First-principles data

* WCu (space group Pm-3m): DFT-PBEsol electronic density of states near the Fermi level (within about 0.2 eV) 1.073 states/eV per atom, avg. Fermi velocity vF 4.014 10⁵ m/s, total energy with respect to the CuPt structure type 187.3 meV/atom
* Al₆WTi (space group P4/mmm): DFT-PBEsol electronic density of states near the Fermi level (within about 0.2 eV) 0.350 states/eV per atom
* Al₆Ti₂Mo (space group C222): DFT-PBEsol electronic density of states near the Fermi level (within about 0.2 eV) 0.929 states/eV per atom
* Nb2CN (space group R-3m), +3.6% biaxial strain in the (0001) plane: DFT-PBE electronic density of states near the Fermi level (within about 0.2 eV) 0.448 states/eV per atom
* ZnCuS₂ (space group P4̄m2): DFT-PBE electronic density of states near the Fermi level (within about 0.2 eV) 0.683 states/eV per atom, avg. Fermi velocity vF 3.214 10⁵ m/s
* Al₂CuRu (space group Cmme): DFT-PBEsol electronic density of states near the Fermi level (within about 0.2 eV) 0.479 states/eV per atom
* Ni₄Fe₃Mn (space group P2/m), -1.5% (001) biaxial strain: DFT-PBEsol electronic density of states near the Fermi level (within about 0.2 eV) 0.952 states/eV per atom, spin polarization near EF 20.47 %, largest atomic spin magnetic moment 2.449 Bohr magnetons, mean in-plane stress (negative in compression) -7.016 GPa
* Ti4Co5Ni (space group P4/mmm), +2.4% uniaxial strain along [100]: DFT-PBE (remark: doubtful: the run may have ended in a false, metastable or unconverged electronic or spin state) electronic density of states near the Fermi level (within about 0.2 eV) 1.206 states/eV per atom, spin polarization near EF 19.83 %, largest atomic spin magnetic moment 0.802 Bohr magnetons, total energy per atom referenced to zero strain 5.400 meV/atom, axial stress under uniaxial loading (tensile positive) 0.767 GPa
* AlTa (space group C2/m): DFT-PBE electronic density of states near the Fermi level (within about 0.2 eV) 0.546 states/eV per atom
* ordered Zr₀.₅Ti₀.₅N (space group P6̄m2), +1.5% (0001) biaxial strain: DFT-PBE electronic density of states near the Fermi level (within about 0.2 eV) 0.260 states/eV per atom
* TiSi (titanium monosilicide) (space group Cmmm), +1% uniaxial strain parallel to [001]: DFT (LDA) electronic density of states near the Fermi level (within about 0.2 eV) 0.547 states/eV per atom, total energy per atom referenced to zero strain 0.681 meV/atom, axial stress under uniaxial loading (tensile positive) 1.839 GPa
* rock-salt NbC (space group Fm-3m): PW91 electronic density of states near the Fermi level (within about 0.2 eV) 0.360 states/eV per atom, avg. Fermi velocity vF 8.206 10⁵ m/s
* MnFe3 (space group C2/m), +0.75% uniaxial strain along [100]: DFT (LDA) electronic density of states near the Fermi level (within about 0.2 eV) 1.638 states/eV per atom, avg. Fermi velocity vF 2.945 10⁵ m/s, total energy per atom referenced to zero strain 0.952 meV/atom, axial stress under uniaxial loading (tensile positive) 4.258 GPa
* MnVZrSc (space group Pmmm), shear strain of +6.75% between the [100] and [010] directions: DFT-PBEsol (remark: not the ground state) electronic density of states near the Fermi level (within about 0.2 eV) 1.370 states/eV per atom, avg. Fermi velocity vF 2.363 10⁵ m/s, spin polarization near EF -29.28 %, largest atomic spin magnetic moment 1.735 Bohr magnetons, total energy per atom referenced to zero strain 9.147 meV/atom, shear stress 2.753 GPa
* Zr₄CN₃ (space group R3̄m), (0001) in-plane biaxial strain of +2.4%, no out-of-plane cell relaxation: PW91 electronic density of states near the Fermi level (within about 0.2 eV) 0.311 states/eV per atom
* ZrNbO₄ (space group P4̄m2), (001) in-plane biaxial strain of +2.4%, no out-of-plane cell relaxation: DFT-r2SCAN (remark: doubtful: the average over energy may be far from the value at the Fermi level itself, and can even change the other way) electronic density of states near the Fermi level (within about 0.2 eV) 0.640 states/eV per atom